We ran GGA-PBE on a 2D slab of Bi2ZnTe4 (biaxial strain ε_∥ = +2.4%) and found that its E_vac − E_CBM is 4.65 eV.
When tetragonal ordered Hf0.5Zr0.25Ti0.25O2 (space group I-42m, #121) is calculated with MACE-MPA-0+D3(BJ) (machine-learned potential), the average volume per atom is 11.0 Å³/atom.
When ThFe2 (space group Fd-3m) (at 3 GPa) is calculated with r2SCAN+rVV10, the N(E) within ~0.2 eV of E_F is 1.086 states/eV per atom, the spin polarization near the Fermi level is -38.94 % and the highest spin magnetic moment among all atomic sites is 2.413 μB.
We ran r²SCAN on monoclinic ordered Hf0.25Zr0.25Ti0.5O2 (space group C2/m, #12) and found that its a is 9.433 Å, its b-axis lattice constant is 6.223 Å, its length of lattice vector c is 4.717 Å, its crystallographic density D_x is 5.919 g/cm³, its average nearest-neighbour interatomic distance is 1.990 Å and its β (conventional cell) is 90.58 degrees.
When LiScS2 (space group P3m1) (+1% biaxial strain in the (0001) plane) is calculated with PBE+D3(BJ), the lattice strain Δd/d_0 of the (0001) planes is -1.043 %.
When CuBiF4 (space group R-3m) (at 2.5 GPa) is calculated with HSE03, the calculated minimum direct energy gap is 2.426 eV.
We ran GGA-PBE on tetragonal Ni9LaSi4 (space group I4/mcm, #140) and found that its net spin moment is 0.00 Bohr magnetons per atom.
We ran PBE+D3 on tetragonal GaLaSrO4 (space group I4mm, #107) (-1.5% equibiaxial strain in (110)) and found that its strain energy E_s is 5.584 meV/atom and its half-trace of the in-plane stress tensor (compression negative) is -4.357 GPa.
When cubic SnW3C (space group Pm-3m, #221) is calculated with RPBE (remark: doubtful: it includes the strain energy of another functional's geometry), the formation enthalpy is 0.41 eV per atom.
When CdZnTe2 (space group P-4m2) is calculated with GGA-PBEsol (remark: without LO-TO splitting), the highest Γ-point phonon frequency is 173 cm^-1.
When ZnSiO3 ilmenite is calculated with GGA-PBE, the formation enthalpy is -2.13 eV per atom. When ZnSiO3 (phase not stated) is measured, the formation enthalpy is -1262 kJ/mol.
When rock-salt InN (space group Fm-3m) is calculated with GGA-PBE, the compression modulus is 159 GPa. In experiments on InN (Fm-3m), the bulk modulus is 163 GPa (rock-salt, high-pressure phase, zero-pressure value, energy-dispersive XRD).
When Pb2HfTiO6 (space group I4/m) (-1.5% uniaxial strain along [100]) is calculated with GGA-PBE, the strain energy E_s is 1.979 meV/atom and the σ_uniaxial (tensile > 0) is -3.016 GPa.
When rhombohedral ordered InGa0.5Al0.5O3 (space group R3, #146) is calculated with r²SCAN, the calculated energy gap is 2.74 eV.
We ran SCAN on cubic GaV4Se8 and found that its N(E) within ~0.4 eV of E_F is 0.444 states/eV per atom, its spin polarization near the Fermi level is 26.99 % and its highest spin magnetic moment among all atomic sites is 1.421 μB.
When trigonal ordered Hg0.25Mg0.75S0.5Se0.5 (space group P3m1, #156) (-2% equibiaxial strain in (11-20)) is calculated with r²SCAN, the strain energy E_s is 4.802 meV/atom and the half-trace of the in-plane stress tensor (compression negative) is -1.455 GPa.